Calculated properties

When CdMgO2 [I-42d] is calculated with PBEsol, the hole effective mass m$_h$* harmonically averaged over directions is 0.810 mₑ. We ran rVV10 on orthorhombic C$_6$H$_{11}$NO$_2$ [No. 33] (at 6 GPa) (remark: doubtful) and found that its hole effective mass m$_h$* harmonically averaged over directions is 1.761 mₑ. We ran r2SCAN on tetragonal ordered CdSe$_{0.2}$Te$_{0.8}$ [No. 82] (+6.75% shear strain between [110] and [001]) and found that its hole effective mass m$_h$* harmonically averaged over directions is 0.232 mₑ, its elastic strain energy is 9.886 meV per atom and its tangential stress is 1.379 GPa. We ran GLLB-SC on zincblende MgTe and found that its hole effective mass m$_h$* harmonically averaged over directions is 0.499 mₑ. When K₂NaLaF₆ [P4/mbm] is calculated with r2SCAN (remark: doubtful), the hole effective mass m$_h$* harmonically averaged over directions is 4.007 mₑ. When monoclinic CaMgAl$_2$O$_5$ [No. 8] is calculated with PBEsol (remark: doubtful), the hole effective mass m$_h$* harmonically averaged over directions is 1.362 mₑ. We ran r2SCAN on monoclinic GaAl$_6$NAs$_6$ [No. 8] (-2.4% uniaxial strain along [100]) (remark: doubtful) and found that its hole effective mass m$_h$* harmonically averaged over directions is 0.390 mₑ. We ran r2SCAN on triclinic BaK$_2$GeSSe$_3$ [No. 1] and found that its hole effective mass m$_h$* harmonically averaged over directions is 1.446 mₑ.